Simulation summary

r2SCAN gives ZrTaN3 in Pnma a density of 9.83 g/cm³, an energy above competing phases of 75 meV/atom, a cohesive energy of 7.05 eV/atom and a states at Fermi level of 0.08 per eV per atom. r2SCAN+rVV10 predicts that La10Sb3Te3 in P-62m has a shear modulus of 31 GPa and a Young's modulus of 79 GPa.